Calculated properties

* O vacancy near the a-Al2O3/c-In2O3(001) (bixbyite) interface, 1.2 Å from interface 1 in a-Al2O3, coordinated by 2 Al and 1 In: r²SCAN (remark: one site in one model; shallow levels aren't counted; a lower structure may be missing) stable charge across the gap of bixbyite In2O3 2 e